Ra2AuO4 [I4/mmm] | r²SCAN | magnetic moment: 0.00 μB/atom
Y2Sc2Te2Se3S2 [P-1] | r²SCAN | magnetic moment: 0.00 μB/atom
BaSn(BO3)2 [R-3] | HSE | magnetic moment: 0.00 μB/atom
SbICl2 [P21/c] | HSE06+D3 | magnetic moment: 0.00 μB/atom
Li2Fe4B5 [Fmmm] | GGA-PBEsol | magnetic moment: 0.00 μB/atom
LiBeCr(PO4)2 [P3] | r2SCAN+U (remark: the magnetic order is undecided) | magnetic moment: 0.23 μB/atom
barium tungsten oxide-II | r²SCAN | magnetic moment: 0.00 μB/atom
Zr2B2Bi [R-3m] | rev-vdW-DF2 | magnetic moment: 0.00 μB/atom
Al4Si3O12 [I-42d] | HSE | magnetic moment: 0.00 μB/atom
CuAsTeSe [Pnma] | HSEsol | magnetic moment: 0.00 μB/atom
HgW2Re4Se8 [P-1] | HSE | magnetic moment: 0.00 μB/atom
RbCrVO3F3 [Cc] | r2SCAN+U | magnetic moment: 0.00 μB/atom
π-terbium borate [C2/c] | r²SCAN (remark: 4f moments left out) | magnetic moment: 0.00 μB/atom
hexagonal gadolinium sesquioxide [P-3m1] | r²SCAN | magnetic moment: 0.00 μB/atom
AgScO2 [Pna21] | r²SCAN | magnetic moment: 0.00 μB/atom
Mo4C15O3N4Cl8 [Amm2] | r2SCAN+rVV10 | magnetic moment: 0.00 μB/atom